| formula | symmetry | case | method | work function [eV] |
|---|---|---|---|---|
| SrZrPt$_{2}$ | P4/mmm, #123 | (110) surface, 9.6 Å thick layer | r2SCAN+SOC | 2.98 |